a-InGaZnO$_{4}$ (cooling rate 3 K/ps), Ga atom (bonded to 5 O; 2.52 Å from the defect) at interstitial H (charge +1; as a hydroxyl; nearest metals Ga at 2.5 Å, Zn at 2.7 Å, Zn at 2.7 Å, In at 2.8 Å and Zn at 2.8 Å); r²SCAN (remark: such values missed their lab check; a learned potential made the glass); C_Q (e²qQ/h) of ⁷¹Ga 26.2 MHz; asymmetry η$_{Q}$ of the quadrupole coupling tensor 0.57